Computed values

PBEsol run on W (tungsten) [Im-3m, #229], (111) facet, film thickness 10.9 Å finished: specific surface energy = 3.9 J m-2 [experiment: W (bcc, Im-3m): mean surface energy 2.8 J/m²]
PBEsol run on Li2ScBiS4 (010) surface [C2/m, #12], film thickness 5.7 Å finished: specific surface energy = 0.9 J m-2
LDA run on YSc2InN4 [I4/mmm], (100) surface, 11.6 Å film (remark: doubtful: it includes the strain energy of another functional's geometry) finished: specific surface energy = 1.2 J m-2
r2SCAN run on hcp rhenium (11-20) surface [P63/mmc, #194], film thickness 6.9 Å (remark: doubtful: it includes the strain energy of another functional's geometry) finished: specific surface energy = 3.4 J m-2
MACE-MPA-0 (machine-learned potential) run on inverse Heusler Mn2CoAl [F-43m], (110) surface, 8.0 Å film finished: specific surface energy = 2.0 J m-2
EAM (force field) run on AgAl3 (100) surface [C2/m, #12], film thickness 9.6 Å finished: specific surface energy = 1.0 J m-2
PBE run on GeSi3C4 (010) surface [Cm, #8], film thickness 7.1 Å finished: specific surface energy = 0.9 J m-2
optB88-vdW run on IrCuGe2 (010) surface [Pnnm, #58], film thickness 13.1 Å (remark: doubtful: it includes the strain energy of another functional's geometry) finished: specific surface energy = 1.3 J m-2
SevenNet-l3i5 (machine-learned potential) run on Zn5Se4Te (100) surface [I-4m2, #119], film thickness 4.1 Å finished: specific surface energy = 0.2 J m-2
PBEsol run on alpha-cesium fluorosulfite (010) surface [Pnma, #62], film thickness 6.3 Å finished: specific surface energy = 0.2 J m-2
SevenNet-l3i5 (machine-learned potential) run on scheelite-type silver perrhenate (001) surface, film thickness 11.3 Å finished: specific surface energy = 0.1 J m-2
MACE-MPA-0+D3(BJ) (machine-learned potential) run on Al3PAs2 [P3m1], (11-20) surface, 4.0 Å film finished: specific surface energy = 0.9 J m-2
PET-OMAD-S (machine-learned potential) run on AuBe [P213], (001) surface, 9.3 Å film finished: specific surface energy = 1.3 J m-2
PBEsol run on Ta5VC6 (100) surface [C2/m, #12], film thickness 19.8 Å (remark: doubtful: it includes the strain energy of another functional's geometry) finished: specific surface energy = 1.5 J m-2
rigid-ion Morse (force field) run on rock salt strontium oxide (110) surface [Fm-3m, #225], film thickness 3.6 Å finished: specific surface energy = 1.0 J m-2
LDA run on MoFe2B4 (001) surface [Immm, #71], film thickness 6.3 Å (remark: doubtful: it includes the strain energy of another functional's geometry) finished: specific surface energy = 3.1 J m-2
PBE run on Nb2AsP (010) surface [Imm2, #44], film thickness 3.4 Å (remark: doubtful: it includes the strain energy of another functional's geometry) finished: specific surface energy = 1.8 J m-2
PET-OMat-S (machine-learned potential) run on RuCo3Ni2 (110) surface [Pmmm, #47], film thickness 4.1 Å finished: specific surface energy = 2.0 J m-2
MACE-MPA-0 (machine-learned potential) run on Co2FeAl (110) surface [P4/mmm, #123], film thickness 4.0 Å finished: specific surface energy = 2.1 J m-2
r2SCAN run on chalcopyrite magnesium germanium arsenide (110) surface, film thickness 4.2 Å (remark: doubtful: it includes the strain energy of another functional's geometry) finished: specific surface energy = 0.6 J m-2
r2SCAN run on face-centered cubic ruthenium (111) surface, film thickness 10.9 Å finished: specific surface energy = 2.5 J m-2
LDA run on α-cristobalite silica (100) surface [P41212, #92], film thickness 7.4 Å finished: specific surface energy = 0.6 J m-2 [experiment: SiO2 (phase not stated): mean surface energy 0.287 J/m² (surface free energy in vacuo)]
r2SCAN+rVV10 run on CuBiOTe [P4/nmm], (100) surface, 4.0 Å film (remark: doubtful: it includes the strain energy of another functional's geometry) finished: specific surface energy = 0.5 J m-2
LDA run on CoB (cobalt monoboride) [Pnma, #62], (001) facet, film thickness 3.9 Å finished: specific surface energy = 3.7 J m-2
LDA run on CeTe [Pm-3m], (110) surface, 8.0 Å film finished: specific surface energy = 0.8 J m-2
TPSS run on cubic aluminum antimonide (110) surface, film thickness 10.9 Å (remark: doubtful: it includes the strain energy of another functional's geometry) finished: specific surface energy = 0.6 J m-2
SevenNet-0 (machine-learned potential) run on MgSnO3 (magnesium metastannate) [C2/m, #12], (001) facet, film thickness 12.0 Å finished: specific surface energy = 0.8 J m-2
WC run on Cd2HgTe3 (100) surface [I-4m2, #119], film thickness 9.4 Å (remark: doubtful: it includes the strain energy of another functional's geometry) finished: specific surface energy = 0.2 J m-2
PBEsol run on hexagonal Laves phase NbFe2 (10-10) surface, film thickness 4.1 Å finished: specific surface energy = 3.2 J m-2
PBEsol run on Ge2NPO (010) surface [Cc, #9], film thickness 6.2 Å finished: specific surface energy = 0.7 J m-2
rigid-ion Morse (force field) run on Cu2O (copper(I) oxide) [Pn-3m, #224], (111) facet, film thickness 7.5 Å finished: specific surface energy = 0.7 J m-2
PBEsol run on zinc blende copper iodide (110) surface, film thickness 6.3 Å finished: specific surface energy = 0.1 J m-2